AcCd3P3 (P6_3/mmc)
functional: r²SCAN+rVV10
energy above the ground-state hull: 0.0 meV atom⁻¹
cohesive energy of the solid: 3.28 eV atom⁻¹
theoretical density: 6.24 g/cc
E_form (SOC): -0.638 eV atom⁻¹

Na3PdO4 (P2/c)
functional: DFT (r2SCAN)
net magnetization: 0.13 T
spin polarization at the Fermi level: -100 %

PbInF4 (P-1)
functional: DFT (r2SCAN)
Pb 6s electron count per atom (filled states): 1.9
occupied Pb 6s band centre relative to the VBM: -5.96 eV
Pb 6p electron count per atom (filled states): 0.7
occupied Pb 6p band centre relative to the VBM: -4.51 eV
In 5s electron count per atom (filled states): 1.1
occupied In 5s band centre relative to the VBM: -2.03 eV

Ba2SnBiSb (Pmmn)
functional: hybrid DFT (HSE06)
calculated E_g: 0.00 eV